Computed values

| Formula | Symmetry | System | Theory | Result |
|---|---|---|---|---|
| Ti2MoAl3 | P2/m | - | WC | average DOS within approximately ±0.4 eV of the Fermi level 0.633 states/eV per atom |
| InGa3PSb3 | P3m1 | +2% uniaxial strain along [0001] | HSE12 | average volume per atom 28.3 Å^3/atom |